Computed values

Task: estimate the r²SCAN ΔSCF result for Be on Al's site in wurtzite AlN (space group P63mc) (charge -1, atom: N with 1 Be at 1.83 Å and 3 Al at 1.86 Å, 1.8 Å from the defect) (remark: such values missed their lab check).
Answer: N 1s XPS chemical shift relative to the defect-free host -1.01 eV, initial-state component of the nitrogen 1s XPS chemical shift, referenced to the defect-free host -0.98 eV and core-hole screening component of the nitrogen 1s XPS chemical shift vs. the defect-free crystal -0.03 eV

Task: estimate the r²SCAN result for an O atom (bonded to 3 Ga; 3.58 Å from the defect) at interstitial H (charge -1; as a hydroxyl; nearest metals Ga at 2.4 Å, Zn at 2.5 Å, Zn at 2.7 Å, Ga at 3.2 Å and Ga at 3.2 Å) in amorphous gallium-zinc oxide (2:1 Ga:Zn) (remark: such values missed their lab check; a learned potential made the glass; metals trap two of the electrons).
Answer: oxygen-17 quadrupolar coupling C_Q 6.13 MHz and electric-field-gradient (EFG) asymmetry η 0.21

Task: estimate the r²SCAN with HSE06 band edges result for an Au interstitial (Au(i)) in YAG (Y3Al5O12) (remark: a lower state may be missing; spin-orbit coupling matters here, and is left out; less sure for a partly filled d or f shell; the host's gap may be too narrow).
Answer: (−1/+1) thermodynamic transition level above the valence band edge 4.47 eV and (−1/+1) thermodynamic transition level below the conduction band edge 1.79 eV

Task: estimate the LDA on r²SCAN+rVV10 geometries result for a free-standing Hf0.5Zr0.5O2 slab (parent phase: polar orthorhombic Pca21, orientation: (011), cation layers: 8) (c is the polar axis, cation planes alternate between Hf and Zr, in-plane strain -1.5% (biaxial), nothing adsorbed) (remark: not checked against measurements).
Answer: bulk energy difference ΔE (equally strained parent crystal minus unstrained monoclinic P21/c) 40.3 meV per cation

Q: What does r²SCAN with HSE06 band edges give for a F interstitial (F(i)) in ordered Mg0.5Zn0.5O (space group Pmc2_1) (ordered alloy) (remark: a lower state may be missing)?
A: The lower end of the stable charge-state range is -1 e.

Q: What does r²SCAN with HSE06 band edges give for interstitial B in ZrSiO4 (space group I41/amd) (remark: a lower state may be missing)?
A: The most positive stable charge state is 3 e and the lower end of the stable charge-state range is -3 e.

Q: What does optB88-vdW//rev-vdW-DF2 give for W(C6H6)2 adsorbed on Si-terminated tetragonal WSi2(112) (remark: the same calculation in rev-vdW-DF2 missed its lab check on binding energies)?
A: The Gibbs adsorption energy within the harmonic approximation at 200 °C and 10 Pa is 0.05 eV and the Gibbs adsorption energy within the harmonic approximation at 300 °C and 10 Pa is 0.32 eV.

Task: estimate the r²SCAN result for Cu at the Σ9 (221)[1-10] symmetric tilt grain boundary in fcc Ir (1.13 solute atoms per nm²) (remark: this method missed its lab check).
Answer: strongest-binding-site segregation energy, relative to the most stable site in bulk Ir (negative if bound) -0.21 eV